Calculated properties

Compound  System  Theory  Remark  Result
gas-phase dissociative ionization e⁻ + B(OiPr)2 → B(OiPr)⁺ + OiPr + 2 e⁻  -  r²SCAN-D4//ωB97X-D3(BJ)  not checked against measurements  thermochemical threshold at 0 K 12.08 eV
a-InGaZnO₄ obtained at a quenching rate of 3 K ps⁻¹  Zn atom (bonded to 4 O; 3.46 Å from the defect) at an O vacancy (charge +2; the missing O was bonded to 2 In and 1 Zn; nearest metals In at 2.2 Å, Zn at 2.5 Å, Ga at 2.9 Å, In at 3.4 Å and Zn at 3.5 Å)  LAK on r²SCAN geometries  such values missed their lab check; a learned potential made the glass  ⁶⁷Zn C_Q -29.4 MHz